Simulation summary

Crystal	Symmetry	Method	Computed electronic band gap [eV]
BaCO₃	R3m	HSE06	6.59
NaLu₅S₈	C2/m	r2SCAN	1.76